Compound & Space group & System & Functional & Remark & Result & experiment \\
\hline
Zr-Ni compound ZrNi$_3$ & Pm$\bar{3}$m & at the lattice parameters of TiNi$_3$ & r²SCAN+rVV10 & - & magnetization M 0.0 μB/atom & - \\
Ba$_2$H$_3$NO$_6$ & P$\bar{6}$2m & under biaxial strain of +3.6% in the (0001) plane & DFT-PBEsol & - & energy difference ΔE with respect to the unstrained lattice 8.771 meV/atom; mean in-plane stress (negative in compression) 3.208 GPa & - \\
rock-salt RbBr & Fm-3m & - & DFT-PBE & - & total (electronic + ionic) dielectric constant 6 & static permittivity 4.73 (NaCl structure, 200 K) \\
ZnSiN$_2$ & P$\bar{6}$m2 & - & PBE+D3(BJ) & - & cell volume per atom 11 Å3/atom & - \\
Nb$_2$S$_3$Se & P3m1 & - & PBE+D3(BJ) & without LO-TO splitting & highest Γ-point phonon frequency 387 1/cm & - \\
NaAgO$_4$ (sodium silver oxide) & P2/m & - & DFT (r2SCAN) & - & calculated bandgap 0.0 eV & - \\
Mg$_3$Zn$_2$O$_5$ (magnesium zinc oxide) & R$\bar{3}$m & under 8 GPa pressure & LAK & - & conduction-band effective mass 0.38 m_e & - \\
SiC & Imm2 & - & MACE-MPA-0 (machine-learned potential) & - & bulk modulus K 173 GPa & SiC (β (cubic), F-43m): bulk modulus 224 GPa \\